Computed values

Within r2SCAN on r2SCAN+rVV10 geometries, a free-standing (0001) film of 7 cation layers cut from α (corundum, R-3c) Al2O3 (indexed on a 4.8 × 4.8 × 13.0 Å cell, 2×2 cell, bare, doped with 2 Ca for Al and 1 O vacancy per 78 Å² cell, dopants in the second cation layer) (remark: the same calculation in r2SCAN+rVV10 missed its lab check; includes a lasting rearrangement of the host with the dopants in the middle) is found to have an E(Ca at site) − E(Ca at mid-film), negative if favorable of -0.853 eV per Ca. Within one-shot HSE06 on r2SCAN+rVV10 orbitals and geometries, a freestanding (10-10)-oriented film of wurtzite ZnO (P63mc, 6 cation layers thick) (p(2×1), clean surfaces, 1 Ca on Zn sites per 34 Å², dopants one cation layer below the surface) (remark: the same calculation in r2SCAN+rVV10 missed its lab check) is found to have an E(Ca at site) − E(Ca at mid-film), negative if favorable of 0.006 eV per Ca.